First-principles data

With r2SCAN+rVV10, we obtain for a Ga atom (in CH3Ga; bonded to C, and to 3 O of the surface) of the adsorbed product of the step O-H* + O-GaMe2* → (O)2GaMe* + CH4 (earlier: GaMe3 binds at O-H and loses Me as CH4) on ZnO(0001) (wurtzite, hydroxylated, 5.6 bridging OH/nm²) (0.92 nm⁻² coverage) (remark: the slab has an unscreened polarization field; the product may have lower forms) a gallium–carbon bond length of 1.95 angstrom, a shortest adsorbate–surface Ga–O distance of 1.87 angstrom, a Ga-O bond length to surface (max) of 1.97 angstrom and a Δz above the uppermost heavy atom of the adsorbate-free surface of 1.1 angstrom.